| Compound | System | Functional | Remark | Result |
|---|---|---|---|---|
| gaseous AlCl2(hfac)⁻ | doublet, anion of: dichloro(hexafluoroacetylacetonato)aluminium | ωB97X-D3(BJ) | - | zero-point energy 1.897 eV |
| gaseous Ge(OH)⁻ | triplet, anion of: hydroxogermanium | ωB97X-D3(BJ) | - | zero-point energy 0.322 eV |
| gaseous SnH2Me⁺ | singlet, cation of: dihydrido(methyl)tin | ωB97X-D3(BJ) | - | zero-point energy 1.337 eV; lowest harmonic wavenumber 24 cm-1; highest harmonic wavenumber 3205 cm-1 |
| gaseous GaMe2(SMe)⁻ | doublet, anion of: (methanethiolato)dimethylgallium | ωB97X-D3(BJ) | - | zero-point energy 2.968 eV |
| gaseous CuF | name: copper monofluoride | ωB97X-D3(BJ) | - | zero-point energy 0.037 eV; harmonic wavenumber 590 cm-1 |
| gaseous BI⁺ | doublet, cation of: boron monoiodide | ωB97X-D3(BJ) | - | zero-point energy 0.050 eV; harmonic wavenumber 810 cm-1 |
| gaseous Nb(NtBu)(NEt2)3⁺ | doublet, cation of: (tert-butylimido)tris(diethylamido)niobium (TBTDEN) | ωB97X-D3(BJ) | - | zero-point energy 14.916 eV |
| gaseous POI | name: iodooxophosphorus | ωB97X-D3(BJ) | - | zero-point energy 0.121 eV |
| gaseous MgBr(NH2)⁺ | doublet, cation of: amidobromomagnesium | ωB97X-D3(BJ) | - | zero-point energy 0.668 eV; lowest harmonic wavenumber 49 cm-1; highest harmonic wavenumber 3514 cm-1 |
| gaseous GaCl3(AsH3) | name: (arsine)trichlorogallium | ωB97X-D3(BJ) | - | zero-point energy 0.791 eV; lowest harmonic wavenumber 54 cm-1; highest harmonic wavenumber 2371 cm-1 |
| gaseous Al(SH)⁻ | doublet, anion of: (sulfanyl)aluminium | ωB97X-D3(BJ) | more diffuse functions might bind the anion more | zero-point energy 0.223 eV |
| gaseous RhF4⁺ | singlet, cation of: rhodium tetrafluoride | ωB97X-D3(BJ) | a ground state's spin is unsure | zero-point energy 0.227 eV; lowest harmonic wavenumber 69 cm-1; highest harmonic wavenumber 768 cm-1 |
| gaseous 1-C4F8⁺ | doublet, cation of: octafluoro-1-butene | ωB97X-D3(BJ) | - | zero-point energy 1.295 eV |
| gaseous AlMe3(OMe2)⁻ | doublet, in loosely held pieces, anion of: (dimethyl ether)trimethylaluminium | ωB97X-D3(BJ) | - | zero-point energy 4.823 eV |
| gaseous Ir(CO)4⁺ | singlet, cation of: tetracarbonyliridium | ωB97X-D3(BJ) | - | zero-point energy 0.924 eV |
| gaseous AuMe(N2) | name: (dinitrogen)(methyl)gold | ωB97X-D3(BJ) | - | zero-point energy 1.192 eV; lowest harmonic wavenumber 90 cm-1; highest harmonic wavenumber 3140 cm-1 |
| gaseous Zn(NHtBu)2⁻ | doublet, anion of: bis(tert-butylamido)zinc | ωB97X-D3(BJ) | the ion is at best metastable | zero-point energy 7.458 eV |
| gaseous Ti(NMe2)2(OH)2 | name: bis(dimethylamido)dihydroxotitanium | ωB97X-D3(BJ) | - | zero-point energy 5.175 eV |
| gaseous CHF2CN⁺ | doublet, cation of: difluoroacetonitrile | ωB97X-D3(BJ) | - | zero-point energy 0.728 eV; lowest harmonic wavenumber 182 cm-1; highest harmonic wavenumber 2164 cm-1 |
| gaseous MoO2Br2 | name: dibromodioxomolybdenum | ωB97X-D3(BJ) | - | zero-point energy 0.241 eV; lowest harmonic wavenumber 81 cm-1; highest harmonic wavenumber 1109 cm-1 |
| gaseous Si(vinyl)4 | name: tetravinylsilane | ωB97X-D3(BJ) | - | zero-point energy 4.697 eV |
| gaseous HfCl4(NHMe2)⁺ | doublet, in loosely held pieces, cation of: tetrachloro(dimethylamine)hafnium | ωB97X-D3(BJ) | - | zero-point energy 2.626 eV |
| gaseous TiF2(OH)⁻ | singlet, anion of: difluoro(hydroxo)titanium | ωB97X-D3(BJ) | - | zero-point energy 0.413 eV; lowest harmonic wavenumber 123 cm-1; highest harmonic wavenumber 3855 cm-1 |
| gaseous GeFCl⁺ | doublet, cation of: chlorofluorogermylene | ωB97X-D3(BJ) | - | zero-point energy 0.088 eV |